compound; symmetry; method; result
YNiAs; P63/mmc; PBEsol; bulk modulus K 119 GPa
BiCa6O6; I4/mmm, No. 139; r2SCAN; "smallest principal value of ħω_p 0.07 eV; intermediate principal plasma energy normalized to the largest 1; fraction of incident solar radiation absorbed by a flat surface 42 %; luminous transmittance in daylight (10 nm film) 98 %; quasi-static Q_LSPR (−ε1/ε2) at 633 nm 0.53; R(633 nm) 67 %"